Simulation summary

[B3LYP-D4/C-PCM with no outer waters] [Ir(NH3)2(H2O)4]4+ (solvent: water), octahedral coordination, spin doublet: shortest bond length from Ir to ammonia = 2.046 Å, longest bond length from Ir to ammonia = 2.059 Å, shortest bond distance between iridium and an aqua ligand = 1.968 Å, largest Ir–Ow bond distance = 2.090 Å